DFT results

| crystal | symmetry | theory | lowest optical phonon at the zone centre (negative if imaginary) [cm⁻¹] |
|---|---|---|---|
| AuIn$_2$Sb$_2$ | #15 | PET-OMat-S (machine-learned potential) | 40.84 |
| delafossite AuAlO$_2$ | #166 | GGA-PBE | -88.95 |